Calculated properties

HSE06 on r²SCAN geometries run on amorphous In-Ga oxide (In:Ga = 1:2), H atom (neighbours Ga at 1.70 Å (which has 5 O), Ga at 1.76 Å (4 O); nearest O at 2.37 and 2.40 Å) at an O vacancy holding one H (charge 0; as H on metal; the missing O was bonded to 4 Ga; nearest metals Ga at 1.7 Å, Ga at 2.0 Å, Ga at 2.1 Å, Ga at 2.1 Å and Ga at 3.3 Å) (remark: not checked against measurements; a learned potential made the glass; this form is never the stable one in HSE06) finished: isotropic ¹H hyperfine coupling = 8.5 MHz, principal ¹H hyperfine value (smallest in size) = 7.0 MHz, principal ¹H hyperfine value (middle in size) = 7.6 MHz, principal ¹H hyperfine value (largest in size) = 10.8 MHz
HSE06 on r²SCAN geometries run on amorphous Ga-Zn mixed oxide with a molar Ga-to-Zn ratio of 1:5, H atom (neighbours Zn at 1.65 Å (which has 2 O), Zn at 1.73 Å (3 O); nearest O at 2.56 and 2.79 Å) at an O vacancy holding one H (charge 0; as H on metal; the missing O was bonded to 1 Ga and 2 Zn; nearest metals Zn at 1.6 Å, Ga at 1.9 Å, Zn at 1.9 Å, Zn at 3.1 Å and Zn at 3.5 Å) (remark: not checked against measurements; a learned potential made the glass; it may ionize in a larger cell; this form is never the stable one in HSE06) finished: isotropic ¹H hyperfine coupling = 123 MHz, principal ¹H hyperfine value (smallest in size) = 119 MHz, principal ¹H hyperfine value (middle in size) = 122 MHz, principal ¹H hyperfine value (largest in size) = 127 MHz
HSE06 on r²SCAN geometries run on amorphous phase of In-Ga-Zn-O with 1:3:6 cation stoichiometry, H atom (neighbours Zn at 1.56 Å (which has 3 O), Zn at 1.75 Å (2 O); nearest O at 2.81 and 2.85 Å) at an O vacancy holding one H (charge 0; as H on metal; the missing O was bonded to 1 Ga and 3 Zn; nearest metals Zn at 1.5 Å, Zn at 1.9 Å, Zn at 2.3 Å, Ga at 2.5 Å and In at 3.6 Å) (remark: not checked against measurements; a learned potential made the glass; it may ionize in a larger cell; this form is never the stable one in HSE06) finished: isotropic ¹H hyperfine coupling = 56 MHz, principal ¹H hyperfine value (smallest in size) = 51.3 MHz, principal ¹H hyperfine value (middle in size) = 51.9 MHz, principal ¹H hyperfine value (largest in size) = 64.7 MHz
DFT (r2SCAN) run on amorphous phase of In-Ga-Zn-O with 10:1:1 cation stoichiometry, H atom (neighbours Ga at 1.61 Å (which has 3 O); nearest O at 2.68 and 2.79 Å) at an O vacancy holding one H (charge 0; as H on metal; the missing O was bonded to 2 In and 1 Ga; nearest metals Ga at 2.1 Å, In at 2.4 Å, In at 2.8 Å, In at 3.2 Å and In at 3.5 Å) (remark: not checked against measurements; a learned potential made the glass; it may ionize in a larger cell; this form is never the stable one in HSE06) finished: isotropic ¹H hyperfine coupling = 29.7 MHz, principal ¹H hyperfine value (smallest in size) = 28.1 MHz, principal ¹H hyperfine value (middle in size) = 28.8 MHz, principal ¹H hyperfine value (largest in size) = 32.2 MHz
DFT (r2SCAN) run on glassy InGaZnO4, H atom (neighbours Zn at 1.82 Å (which has 3 O), In at 1.88 Å (3 O); nearest O at 2.48 and 2.75 Å) at an O vacancy with one H 2.7 Å away (charge 0; as H on metal; the missing O was bonded to 1 In, 1 Ga and 1 Zn; the metals nearest to the vacant site are In at 2.0 Å, Zn at 2.1 Å, Zn at 2.3 Å, Zn at 3.1 Å and In at 3.2 Å) (remark: not checked against measurements; a learned potential made the glass; the structure isn't a minimum in HSE06; it may ionize in a larger cell; this form is never the stable one in HSE06) finished: isotropic ¹H hyperfine coupling = 164 MHz, principal ¹H hyperfine value (smallest in size) = 161 MHz, principal ¹H hyperfine value (middle in size) = 163 MHz, principal ¹H hyperfine value (largest in size) = 168 MHz